First-principles data

Compound  System  Functional  Remark  XPS chemical shift of C 1s vs. C bonded to 4 H in CH<sub>4</sub>(g) (adsorbate-free surface work function added) [eV]
bare Rh(111)  C atom (in C5H7O2; bonded to 3 H and C; one of 2 alike) of the adsorbed product of the step Cu(acac)2 → Cu(acac)* + acac*, coverage 1.01 per nm²  RPBE ΔSCF on r2SCAN+rVV10 geometries  not checked against measurements; the product may have lower forms  -1.78